Simulation summary

ScF3(100) covered by BaNbO3(100) was studied in r2SCAN+rVV10, where its shortest distance across equals 2.69 Å and its interface dipole equals -1.74 eV.

Within r2SCAN+rVV10, Fm-3m Al(100) on Fm-3m LiF(100) is found to have a shortest distance across of 3.09 Å and an interface dipole of 0.705 eV.

Fm-3m Ag(111) on Fm-3m K2Te(111) was studied in r2SCAN+rVV10, where its shortest distance across equals 3.10 Å and its interface dipole equals 2.54 eV.

AlGaN2(010) [wurtzite (10-10)] covered by Al(100), coincidence cell 4 was studied in r2SCAN+rVV10, where its shortest distance across equals 1.88 Å and its interface dipole equals 0.149 eV.

Pm-3m ScPt(110) on R-3c InF3(10-11) was studied in r2SCAN+rVV10, where its shortest distance across equals 1.96 Å and its interface dipole equals -2.81 eV.

Si3Ge(110) [diamond structure (100)] covered by CaS(100) was studied in r2SCAN+rVV10, where its shortest distance across equals 2.33 Å and its interface dipole equals -2.21 eV.

trigonal SiO2(10-10) covered by orthorhombic BiVO4(010) was studied in r2SCAN+rVV10, where its shortest distance across equals 1.67 Å.

MgTa2O6(101) covered by HoRh(110) was studied in r2SCAN+rVV10, where its shortest distance across equals 2.19 Å and its interface dipole equals -0.0740 eV.

Within r2SCAN+rVV10, MgBr2(0001) covered by TiN(100) is found to have a shortest distance across of 3.28 Å and an interface dipole of 0.255 eV.

Within r2SCAN+rVV10, Cu3NbS4(110) covered by ZnSe(110) is found to have a shortest distance across of 2.31 Å.

Within r2SCAN+rVV10, Na2O(111) covered by Hf(0001) is found to have a shortest distance across of 3.27 Å and an interface dipole of 2.01 eV.

Within r2SCAN+rVV10, Pm-3m Ti3AlN(100) on Pm-3m ScF3(100) is found to have a shortest distance across of 1.98 Å and an interface dipole of -1.17 eV.

Within r2SCAN+rVV10, NaCl(110) covered by TaTe4(100) is found to have a shortest distance across of 3.14 Å and an interface dipole of 0.260 eV.

Within r2SCAN+rVV10, rhombohedral Al2O3(0001) covered by Zr3O(0001) is found to have a shortest distance across of 2.26 Å and an interface dipole of 1.16 eV.

Fm-3m TiN(100) on Pnma SrSnO3(101), fit 2 was studied in r2SCAN+rVV10, where its shortest distance across equals 2.11 Å and its interface dipole equals -0.334 eV.

Within r2SCAN+rVV10, Al5C3N(0001) covered by In(101) is found to have a shortest distance across of 2.77 Å and an interface dipole of 0.986 eV.

MgI2(0001) covered by In(101) was studied in r2SCAN+rVV10, where its shortest distance across equals 3.82 Å and its interface dipole equals 0.314 eV.

PbF2(111) covered by fcc Co(111) was studied in r2SCAN+rVV10, where its shortest distance across equals 2.10 Å and its interface dipole equals 1.10 eV.

SrTiO3(100) covered by Ni3Sn4(001) was studied in r2SCAN+rVV10, where its shortest distance across equals 1.96 Å and its interface dipole equals 0.374 eV.

P63/mmc Hf(0001) on Fm-3m CeO2(111) was studied in r2SCAN+rVV10, where its shortest distance across equals 2.01 Å and its interface dipole equals 0.0140 eV.

Within r2SCAN+rVV10, Lu2O3(110) covered by TaO2(100) is found to have a shortest distance across of 1.88 Å and an interface dipole of 2.42 eV.

Within r2SCAN+rVV10, Fm-3m Cu(111) on P63mc CdBr2(0001) [4H polytype] is found to have a shortest distance across of 2.87 Å and an interface dipole of 0.567 eV.

P6/mmm ThNi2(0001) on Fm-3m MgO(100) was studied in r2SCAN+rVV10, where its shortest distance across equals 2.09 Å and its interface dipole equals 1.83 eV.

Fm-3m Ag(100) on Fd-3m ZnAl2O4(100), fit 3 was studied in r2SCAN+rVV10, where its shortest distance across equals 2.27 Å and its interface dipole equals -1.76 eV.

I4/mcm Zr2Si(001) on Fm-3m CaO(100) was studied in r2SCAN+rVV10, where its shortest distance across equals 2.25 Å and its interface dipole equals 3.56 eV.

Within r2SCAN+rVV10, SiO2(101) (I-42d) covered by BeS(110), coincidence cell 3 is found to have a shortest distance across of 1.47 Å.

Within r2SCAN+rVV10, La2O2Te(103) covered by In(110) is found to have a shortest distance across of 2.30 Å and an interface dipole of 0.861 eV.

Within r2SCAN+rVV10, Pm-3m LaPb3(111) on Fd-3m Ge(111) is found to have a shortest distance across of 2.85 Å and an interface dipole of -1.29 eV.

orthorhombic CaSnO3(010) covered by Ag(100) was studied in r2SCAN+rVV10, where its shortest distance across equals 2.28 Å and its interface dipole equals -0.278 eV.

CaO(100) covered by IrO2(100) was studied in r2SCAN+rVV10, where its shortest distance across equals 2.39 Å and its interface dipole equals 1.73 eV.

P42/mnm TiO2(100) on Fd-3m C(110) was studied in r2SCAN+rVV10, where its shortest distance across equals 1.39 Å.

Within r2SCAN+rVV10, BeSe(110) covered by HoTl(110) is found to have a shortest distance across of 2.67 Å and an interface dipole of -0.709 eV.